Compound & Space group & Method & Result \\
\hline
yttrium pentaphosphide (YP$_{5}$) & P2$_{1}$/m & the study of doping limits (r²SCAN, against HSE06's band edges) & n-type Fermi-level limit below E$_{C}$ -1.158 eV \\
cesium tetratellurite (Cs$_{2}$Te$_{4}$O$_{9}$) & I$\bar{4}$2d & DFT-r2SCAN & ρ 5.08 g/cc; ΔE vs. competing phases -28 meV atom⁻¹; atomization energy per atom 3.73 eV/atom \\